Crystal  Case  Theory  Remark  Result
polar orthorhombic (Pca21) ZrO₂ with Zn on 3.12% of the cation sites and compensating vacancies on 1.56% of the O sites  Zr₃₁ZnO₆₃ SQS (one configuration), (001) film, in-plane strain +2% biaxial, single domain, long axis labelled 1, polarization axis labelled 3 with its sense taken from the fluorite parent  r²SCAN  not checked against measurements  effective thin-film piezoelectric coefficient d33,f (substrate-clamped, along the surface normal) -5.74 pm/V
polar orthorhombic ZrO₂ (space group Pca2_1) with 6.25% of the cations replaced by Ca and 6.25% by Mo  fully relaxed, one Zr₂₈Ca₂Mo₂O₆₄ special quasirandom structure (SQS), single-domain, x_1 along the long axis and x_3 along P, with P referenced to fluorite  PBEsol  not checked against measurements  d33,f (clamped film, along c) -5.70 pm/V
polar orthorhombic ZrO₂ (space group Pca2_1) with 6.25% of the cations replaced by Ge and 6.25% by Sn  fully relaxed, one Zr₂₈Ge₂Sn₂O₆₄ special quasirandom structure (SQS), single-domain, x_1 along the long axis and x_3 along P, with P referenced to fluorite  HSE06  not checked against measurements; the polar phase is strongly distorted  d33,f (clamped film, along c) -21.33 pm/V